Calculated properties

Task: estimate the DFT-PBEsol result for the GaTi2 (001) surface (No. 63) (slab thickness = 9.1 Å).
Answer: surface energy 2.0 J/m²

Q: What does DFT-HSE06 give for the β-CdO4U (010) surface (slab thickness = 10.6 Å)?
A: The mean distance to the nearest neighbour is 2.067 Å, the distance between the film's outermost nuclei is 9.545 Å and the shortest distance between two atoms is 1.906 Å.